TiCdO₃ (Pna2₁, #33) / r2SCAN / bulk over shear modulus: 2.10 / longitudinal sound speed: 6.65 km/s / transverse sound speed: 3.59 km/s / mean sound speed: 4.00 km/s / Debye temperature: 535 K / minimum lattice thermal conductivity: 1.6 W/(m K); vs measured: TiCdO3 (perovskite structure, Pnma): longitudinal speed of sound 7.36 km/s (polycrystal, bulk density 6.11 g/cm3), transverse speed of sound 3.94 km/s (polycrystal, bulk density 6.11 g/cm3)
SnPa₂CoO₈ (Cmmm, #65) / r2SCAN+U shifted to the HSE06 gap / refractive index at 589 nm (along a): 2.02 / refractive index at 589 nm (along b): 2.15 / refractive index at 589 nm (along c): 2.16
NbNiCuZn (P4mm) / r2SCAN / mean Bader charge (Nb): 0.78 e / mean Bader charge (Ni): -0.53 e / mean Bader charge (Cu): -0.41 e / mean Bader charge (Zn): 0.16 e
ordered Hf₀.₇₅Ti₀.₂₅Zn (P4/mmm, #123) / r2SCAN (remark: metallic, and in good metals electrons carry most of the heat) / bulk over shear modulus: 2.18 / longitudinal sound speed: 4.38 km/s / transverse sound speed: 2.33 km/s / mean sound speed: 2.61 km/s / Debye temperature: 302 K / minimum lattice thermal conductivity: 0.76 W/(m K)
Cu₂Mn₃SnP₆O₂₄ (P1, #1) / r2SCAN+U / volume: 12.0 Å³ per atom
TlB₃O₅ (C2/c, #15) / r2SCAN / mean Bader basin volume (Tl): 27.1 Å³ / mean Bader basin volume (B): 1.3 Å³ / mean Bader basin volume (O): 13.4 Å³
Al₂Pt₄La₃ (C2/m, #12) / r2SCAN / mean Bader charge (La): 1.52 e / mean Bader charge (Pt): -1.93 e / mean Bader charge (Al): 1.58 e
RuO₅P (C2/c, #15) / r2SCAN / shear modulus: 67.5 GPa / Young's modulus: 161 GPa / Poisson ratio: 0.20 / density: 4.32 g/cm³ / hydrostatic bulk modulus: 58.8 GPa / universal anisotropy index: 3.7
MgCaK₂H₆ (Fm3̄m, #225) / HSE06 / calculated least direct gap: 4.40 eV / calculated band gap with spin-orbit coupling: 4.36 eV
La3Rh4Sb4 (Immm) / r2SCAN / permittivity at 633 nm (ε1): 4.1 / permittivity at 633 nm (ε2): 19
ordered BaRh₂Sb₁.₅As₀.₅ (P4̄m2, #115) / r2SCAN / magnetic moment: 0.07 μB per atom
In₃Sc₅ (P6₃/mcm, #193) / r2SCAN / permittivity at 633 nm (ε1): -4.4 / permittivity at 633 nm (ε2): 12
Ba₄AsSe₃ (I4/mmm, #139) / r2SCAN+rVV10 / states at the Fermi level per eV per atom of its element (Ba 5d): 0.079 / states at the Fermi level per eV per atom of its element (As 4s): 0.005 / states at the Fermi level per eV per atom of its element (As 4p): 1.42 / states at the Fermi level per eV per atom of its element (Se 4p): 0.10
ReMgF₆ (R3̄, #148) / r2SCAN / nearest neighbours (Re–F): 1.96 Å / nearest neighbours (Mg–F): 1.98 Å
Sr₂TlKBr₆ (R3, #146) / r2SCAN+rVV10 / band centre from the valence band top (filled shells, Br 4p): -1.31 eV
CaAg3Al5 (Cmcm) / r2SCAN / field gradient Vzz (Ca): 1.42 ×10²¹ V/m² / field gradient's asymmetry (Ca): 0.52 / quadrupole coupling size (Ca): 1.40 MHz / highest NQR line (Ca): 0.291 MHz
Rb2KMg2Cl7 (I4/mmm) / r2SCAN / r2SCAN gap without the coupling: 5.61 eV
NiIBr (P6₃mc, #186) / HSE06 / calculated least direct gap: 2.67 eV / calculated band gap with spin-orbit coupling: 1.99 eV
GaZnPdCa (R3m, #160) / r2SCAN / interband ε2 (0.5 eV): 55 / interband ε2 (0.75 eV): 31 / interband ε2 (1 eV): 25 / interband ε2 (1.25 eV): 15 / interband ε2 (1.5 eV): 11 / interband ε2 (2 eV): 7.2
V₄CoCuO₁₂ (P1, #1) / r2SCAN+U / gap slope with pressure: 7.4 meV/GPa / calculated gap slope with log volume: -0.50 eV / calculated least direct gap slope with log volume: -0.50 eV / log moment slope with log volume: 0.00 / hydrostatic bulk modulus: 67.5 GPa
Ga₃Cr₄V₂C₃ (C2/c, #15) / r2SCAN / electrons per atom (filled shells, Ga 4p): 2.2 / band centre from the Fermi level (filled shells, Ga 4p): -3.71 eV / electrons per atom (filled shells, C 2p): 3.2 / band centre from the Fermi level (filled shells, C 2p): -4.82 eV
In₃YSe₆ (P2₁/m, #11) / r2SCAN+rVV10 / nearest neighbours (In–Se): 2.66 Å / nearest neighbours (Y–Se): 2.87 Å
InAg₂Mg₂ (C2/c, #15) / r2SCAN / resistivity times mean free path along worst axis: 15.8 ×10⁻¹⁶ Ω m²
C₁₇H₁₄BrNO₄ (P1̄, #2) / r2SCAN+rVV10 / electrons per atom (filled shells, C 2p): 2.7 / band centre from the valence band top (filled shells, C 2p): -5.34 eV / electrons per atom (filled shells, H 1s): 0.6 / band centre from the valence band top (filled shells, H 1s): -6.17 eV / electrons per atom (filled shells, O 2p): 4.4 / band centre from the valence band top (filled shells, O 2p): -4.68 eV
MoMn3Pt12 (P4/mmm) / r2SCAN / states at the Fermi level per eV per atom of its element (Mo 4d): 1.23 / states at the Fermi level per eV per atom of its element (Mn 3d): 0.19 / states at the Fermi level per eV per atom of its element (Pt 5d): 0.74
La3PuO7 (Cmcm) / r2SCAN+U / electrons per atom (filled shells, Pu 5f): 4.6 / band centre from the valence band top (filled shells, Pu 5f): -1.66 eV / electrons per atom (filled shells, O 2p): 4.7 / band centre from the valence band top (filled shells, O 2p): -2.10 eV
KAg2GaF6 (P21/c) / HSE06 / calculated band gap: 3.99 eV
Sr5MgGa4 (P4/mmm) / r2SCAN / formation energy: -0.33 eV per atom
V₄CNS₂ (P3̄m1, #164) / r2SCAN / electrons per atom (filled shells, S 3p): 4.6 / band centre from the Fermi level (filled shells, S 3p): -5.13 eV
GaCo₂Li₃O₆ (P3̄m1, #164) / r2SCAN+U / formation energy: -1.88 eV per atom
Cu₂CsH₃ (Cmcm, #63) / r2SCAN / mean Bader basin volume (Cs): 41.0 Å³ / mean Bader basin volume (Cu): 16.5 Å³ / mean Bader basin volume (H): 9.9 Å³
NiZrBC (P4/nmm, #129) / r2SCAN / volume: 10.7 Å³ per atom